| compound | space group | case | functional | magnetic moment [Bohr magnetons per atom] | experiment |
|---|---|---|---|---|---|
| NiCoMn₂ | P4/mmm | - | DFT (PBE) | 2.2 | - |
| Ni | I4/mmm | - | r2SCAN meta-GGA | 0.0 | Ni (Fm-3m): saturation moment per atom = 0.604 μB (extrapolated to 0 K) |
| Mn3Fe3Sn2 | P-6m2 | +0.5% biaxial strain in the (0001) plane | DFT (PBEsol) | 1.4 | - |
| NiCoFeMn | Amm2 | lattice fixed to that of MnFeCoPd | DFT (PBEsol) | 2.3 | unstrained NiCoFeMn (fcc, Fm-3m): saturation moment per atom = 0.19 μB (as-cast, not at 0 K) |
| SnVSe₄ | - | nanosheet | WC | 0.1 | - |
| Sr2RuNbO6 | I4/m | - | DFT (PBEsol) | 0.1 | - |
| Ag2Mn2AsSb | P4mm | - | DFT (PBEsol) | 0.0 | - |
| MnNaAs | P4/nmm | +2.4% equibiaxial strain in (110), other strain components zero | DFT (PBE) | 0.0 | - |